DFT results

RuNi2Al3 (space group No. 65)
functional: r2SCAN meta-GGA
a-axis lattice constant: 4.039 Å
b lattice parameter: 12.15 Å
cell parameter along the c axis: 3.003 Å
calculated density: 6.748 g/cm³
average nearest-neighbour interatomic distance: 2.484 Å
shortest interatomic contact: 2.467 Å

Ga2NAs (space group No. 160), Te replacing As (Te_As), 14.3% Te
functional: GGA-PBE
density of states within about 0.4 eV of the Fermi energy: 0.146 states/eV per atom

Sn4S5Se3 (space group No. 1), Sb replacing Se (Sb_Se) (site 1 of 3), 1 in 6
functional: PBE+D3(BJ)
a-axis lattice constant: 3.727 Å
b lattice parameter: 6.392 Å
cell parameter along the c axis: 12.54 Å
average nearest-neighbor distance at the 3-coordinate dopant site: 2.988 Å
change in average atomic volume: 0.221 %

Ti2InC (space group P63/mmc), (11-20) surface, 7.8 Å film
functional: GGA-PBEsol
WF: 3.44 eV

2H-GaAs (10-10) surface, 14.1 Å film
functional: GGA-PBE
CBM depth below vacuum: 4.20 eV
expt.: GaAs (F-43m): electron affinity 4.07 eV (p-type)

Bi3SbTe6 (space group Cm), sheet, 1 layer
functional: PBE+D3(BJ)
cleaving energy: 0.45 J/m²

Sb4Se3Te3, Bi replacing Se (Bi_Se) (site 3 of 3) in a sheet, 1 in 6
functional: r2SCAN meta-GGA
remark: doubtful
WF: 5.11 eV

C (space group No. 227)
functional: PBE0@PBE
calculated bandgap energy: 5.88 eV
expt.: band gap 5.45 eV (diamond, 298 K)

InGa3As2Sb2 (11-20) surface (space group No. 156), 6.4 Å film
functional: r2SCAN meta-GGA
surface energy σ: 0.44 J/m²

Ca4Bi2O (space group No. 139)
functional: r2SCAN meta-GGA
formation energy per atom: -1.74 eV/atom

MnCu (11-20) surface (space group No. 166), 6.4 Å film
functional: GGA-PBE
remark: not the ground state
average nearest-neighbour interatomic distance: 2.555 Å
distance between the top and bottom atomic planes of the slab: 5.567 Å
shortest interatomic contact: 2.509 Å

rhombohedral BaTiO3 (space group No. 160), neutral missing Ba atom (v_Ba), 35-atom cell, from the pure elements
functional: GGA-PBEsol
formation energy E_f: 9.09 eV